MgS in #160 / r2SCAN meta-GGA / elastic constant (C11): 91.3 GPa / elastic constant (C12): 49.2 GPa / elastic constant (C13): 41.0 GPa / elastic constant (C33): 93.4 GPa / elastic constant (C44): 19.3 GPa / elastic constant (C14): 3.5 GPa
RbGdCuTe3 in #63 / r²SCAN+rVV10 / electrons per atom (filled shells, Rb 4p): 6.0 / band centre from the Fermi level (filled shells, Rb 4p): -10.93 eV / electrons per atom (filled shells, Gd 5d): 2.1 / electrons per atom (filled shells, Gd 4f): 7.1 / band centre from the Fermi level (filled shells, Gd 4f): -4.80 eV / electrons per atom (filled shells, Cu 3d): 9.7
Ba4AuIn2 in #139 / r2SCAN meta-GGA / states at Fermi level with spin-orbit coupling: 0.81 per eV per atom
BaAl2GeSi in #156 / r2SCAN meta-GGA / electrons per atom (filled shells, Ge 4p): 3.5 / band centre from the Fermi level (filled shells, Ge 4p): -2.50 eV / electrons per atom (filled shells, Si 3p): 3.5 / band centre from the Fermi level (filled shells, Si 3p): -2.56 eV
SrSn2F11 in #65 / r2SCAN meta-GGA / electrons per atom (filled shells, Sn 5s): 0.5 / band centre from the valence band top (filled shells, Sn 5s): -5.71 eV / electrons per atom (filled shells, Sn 5p): 0.6 / band centre from the valence band top (filled shells, Sn 5p): -3.16 eV / electrons per atom (filled shells, F 2p): 5.6 / band centre from the valence band top (filled shells, F 2p): -1.53 eV
Sr2Au3 in #71 / r2SCAN meta-GGA / elastic constant (C11): 81.6 GPa / elastic constant (C12): 48.4 GPa / elastic constant (C13): 41.2 GPa / elastic constant (C22): 70.3 GPa / elastic constant (C23): 41.6 GPa / elastic constant (C33): 85.2 GPa
BaInF5 in #14 / r2SCAN meta-GGA / bulk modulus: 47 GPa
MgPd2CuH in P4/mmm / r2SCAN meta-GGA / absorption of a small sphere in water (400 to 700 nm): 19 μm²/μm³ / absorption of a small sphere in water (700 to 1350 nm): 3.3 μm²/μm³
KPdAlF6 in #149 / r²SCAN shifted to the HSE06 gap / refractive index at long wavelengths: 1.44 / electronic permittivity: 2.08 / refractive index at 589 nm: 1.45 / birefringence at long wavelengths: 0.046 / birefringence at 589 nm: 0.052 / Abbe number: 52
Cs2TeI4Cl2 in #139 / r²SCAN+rVV10 / field gradient Vzz (Cs): -0.97 ×10²¹ V/m² / field gradient's asymmetry (Cs): 0.00 / quadrupole coupling size (Cs): 0.080 MHz / highest NQR line (Cs): 0.017 MHz / field gradient Vzz (Te): 20.5 ×10²¹ V/m² / field gradient's asymmetry (Te): 0.00
Sn3O2F2 in #62 / HSE06 hybrid DFT / calculated least direct gap: 3.01 eV / calculated band gap with spin-orbit coupling: 2.93 eV / calculated least direct gap with spin-orbit coupling: 2.99 eV
Ba2Cr2Ti4O13 in C2/m / r²SCAN+U / mean Bader basin volume (Ba): 23.3 Å³ / mean Bader basin volume (Cr): 7.5 Å³ / mean Bader basin volume (Ti): 7.0 Å³ / mean Bader basin volume (O): 13.3 Å³
RbMnRu2O8 in #2 / r2SCAN meta-GGA / electrons per atom (filled shells, Rb 4p): 6.0 / band centre from the valence band top (filled shells, Rb 4p): -10.16 eV / electrons per atom (filled shells, Mn 3d): 4.9 / band centre from the valence band top (filled shells, Mn 3d): -3.46 eV / electrons per atom (filled shells, Ru 4d): 5.5 / band centre from the valence band top (filled shells, Ru 4d): -5.76 eV
TiNbMn in I4mm / r2SCAN meta-GGA / elastic constant (C11): 342 GPa / elastic constant (C12): 90.0 GPa / elastic constant (C13): 116 GPa / elastic constant (C33): 285 GPa / elastic constant (C44): 63.8 GPa / elastic constant (C66): 26.2 GPa
TiTa5Sn2 in #115 / r2SCAN meta-GGA / volume: 18 Å³ per atom
Pd7GaP2Te2 in I4/mmm / r2SCAN meta-GGA / mean Bader charge (Pd): -0.15 e / mean Bader charge (Ga): 0.64 e / mean Bader charge (P): 0.08 e / mean Bader charge (Te): 0.12 e
TiCoIr6 in #123 / r2SCAN meta-GGA / resistivity times mean free path along worst axis: 13.8 ×10⁻¹⁶ Ω m²
C7H7BF3KO in #29 / r²SCAN+rVV10 / nearest neighbours (H–C): 1.08 Å / nearest neighbours (C–O): 1.36 Å / nearest neighbours (C–C): 1.39 Å / nearest neighbours (B–F): 1.42 Å / nearest neighbours (K–F): 2.60 Å
PuRu3C in #221 / r2SCAN meta-GGA / formation energy: -0.1 eV per atom
Ti2CrNi in #123 / r2SCAN meta-GGA / quadrupole coupling size (Cr): 11.8 MHz / highest NQR line (Cr): 5.90 MHz / field gradient Vzz (Ni): -2.32 ×10²¹ V/m² / field gradient's asymmetry (Ni): 0.00 / quadrupole coupling size (Ni): 9.08 MHz / highest NQR line (Ni): 4.54 MHz
InHfTe2 in P-3m1 / r²SCAN+rVV10 / wavelength (dip in reflectance): 540 nm / reflectance (dip in reflectance): 29 %
Pt2ZrIn in #194 / r2SCAN meta-GGA / plasma frequency: 4.45 eV / rms Fermi velocity: 5.24 ×10⁵ m/s / resistivity times mean free path: 13.8 ×10⁻¹⁶ Ω m² / lowest plasma frequency: 3.82 eV / highest plasma frequency: 4.74 eV / resistivity times mean free path along best axis: 12.7 ×10⁻¹⁶ Ω m²
Ti2Ta5Nb in #139 / r2SCAN meta-GGA / sizes of spin moments (with spin-orbit coupling, Ti): 0.55 μB / sizes of spin moments (with spin-orbit coupling, Nb): 0.16 μB
LaSe2F in #2 / r2SCAN meta-GGA / hole mass (at 5° from a): 0.88 m_e / hole mass (at 14° from the normal to the ac plane): 2.4 m_e / hole mass (at 14° from c): 5.5 m_e
Zr6IrIn in #148 / r2SCAN meta-GGA / interband ε2 (0.5 eV): 76 / interband ε2 (0.75 eV): 57 / interband ε2 (1 eV): 43 / interband ε2 (1.25 eV): 35 / interband ε2 (1.5 eV): 31 / interband ε2 (2 eV): 23
TaCoNi14 in #38 / r2SCAN meta-GGA / formation energy: 0.0 eV per atom
Sr4Ta2O9 in #165 / r2SCAN meta-GGA / shear modulus: 42.2 GPa / Young's modulus: 112 GPa / Poisson ratio: 0.33 / density: 6.21 g/cm³ / hydrostatic bulk modulus: 103 GPa / universal anisotropy index: 0.69
Ag6Zn4Al in #63 / r2SCAN meta-GGA / interband ε2 (3 eV): 6.5 / interband ε2 (5 eV): 3.2
Sc2Pd2Ag in #127 / r2SCAN meta-GGA / nearest neighbours (Sc–Pd): 2.68 Å / nearest neighbours (Pd–Ag): 2.90 Å
CsAg3Se2 in C2/m / HSE06 hybrid DFT / calculated band gap: 1.0 eV
Mg3Ag2Zn7 in #166 / r2SCAN meta-GGA / permittivity at 633 nm (ε1): -20 / permittivity at 633 nm (ε2): 24
Cs2UBr5F in #8 / r²SCAN+U / field gradient Vzz (F): 1.52 ×10²¹ V/m² / field gradient's asymmetry (F): 0.01